Simulation summary

With HSE, we obtain for tetragonal Ag3 Al1 Mg4 [P4/mmm] a calculated E$_{gap}$ of 0.00 eV.
Calculations on IrRhCo2 [I-4m2] with rev-vdW-DF2 yield a calculated E$_{gap}$ of 0.00 eV.
With rVV10, we obtain for hexagonal Se1 Te2 [P6$_{3}$mc] a calculated E$_{gap}$ of 0.23 eV.
With r2SCAN+rVV10, we obtain for the (110) face of tetragonal Mg1 Mo1 Ti2 [P4/mmm] (11.4 Å film) a calculated E$_{gap}$ of 0.00 eV.
With r2SCAN+SOC, we obtain for TiPt2 [Immm] a calculated E$_{gap}$ of 0.00 eV.
With HSE, we obtain for rhombohedral B1 Mg1 [R$\bar{3}$m] a calculated E$_{gap}$ of 0.00 eV.
Calculations on the (11$\bar{2}$0) face of hexagonal C2 P1 Sn1 Ti4 [P$\bar{6}$m2] (4.7 Å film) with LDA yield a calculated E$_{gap}$ of 0.00 eV.
Calculations on tetragonal C1 Ge1 Si1 [I4$_{1}$md] with GGA-PBEsol yield a calculated E$_{gap}$ of 0.00 eV.
With HSE, we obtain for the (11$\bar{2}$0) face of rhombohedral N1 Pd1 Ti2 [R$\bar{3}$m] (7.3 Å film) a calculated E$_{gap}$ of 0.00 eV.
With GGA-PBEsol, we obtain for tetragonal Mg5 Pd1 [P4/mmm] a calculated E$_{gap}$ of 0.00 eV.
Calculations on orthorhombic Cu2 Si2 Y1 [Fmmm] with HSE12s yield a calculated E$_{gap}$ of 0.00 eV.
Calculations on the (11$\bar{2}$0) face of hexagonal Ba1 Ir1 [P6$_{3}$/mmc] (10.5 Å film) with r2SCAN+SOC yield a calculated E$_{gap}$ of 0.00 eV.
With HSE, we obtain for hexagonal Ru1 Sc6 Se1 Te1 [P$\bar{6}$] a calculated E$_{gap}$ of 0.00 eV.
Calculations on monoclinic ordered LiBa$_{0.5}$Sr$_{0.5}$Bi [C2/m] with r2SCAN+D3(BJ) yield a calculated E$_{gap}$ of 0.85 eV.
Calculations on the (110) face of tetragonal Al3 Au4 [I4/mmm] (9.8 Å film) with HSE yield a calculated E$_{gap}$ of 0.00 eV.
Calculations on the (11$\bar{2}$0) face of hexagonal In1 La1 Sr1 [P6$_{3}$/mmc] (11.2 Å film) with HSE yield a calculated E$_{gap}$ of 0.00 eV.